DFT results

Q: What does r²SCAN give for Cl substituting for O (4-fold site) in Na4SeSO8 (space group F222) (1 in 16)?
A: The average distance from the dopant atom to the nearest neighboring atom is 2.673 Å and the relative change in mean atomic volume is 8.078 %.

Q: What does rev-vdW-DF2 give for a 2D sheet of WMoO₆ (space group Pm) (2 monolayers)?
A: The computed minimum direct energy gap is 1.627 eV.

Q: What does PBE give for SnSiO₄ (space group P-42₁m)?
A: The formation energy from the elements is -1.96 eV atom⁻¹.

Task: estimate the PBE result for Sb substituting for Mo (site 2 of 2) in TiMo3N4 (space group P-6m2) (1 in 12).
Answer: DOS near EF (about ±0.4 eV) 0.419 states/eV per atom

Q: What does r²SCAN give for a Ti atom occupying an Y lattice site (Ti_Y) in M-YTaO₄ (25% Ti-doped)?
A: The total magnetic moment per cell is 1 μ_B and the maximum spin magnetic moment on a single atom is 0.903 μ_B.

Task: estimate the MACE-MPA-0 (machine-learned potential) result for the (0 1 0) PtNiGeSi surface (space group Pmc2₁) (12.0 Å slab).
Answer: γ_surf 1.46 J m⁻²

Q: What does PW91 give for the (1 1 0) TiMg surface (space group Pm-3m) (9.4 Å slab)?
A: The work function φ is 3.63 eV.

Task: estimate the LDA result for a neutral H interstitial (Hᵢ) in PdPTe (space group Cm) (periodic cell with 24 atoms).
Answer: DOS near EF (about ±0.4 eV) 0.391 states/eV per atom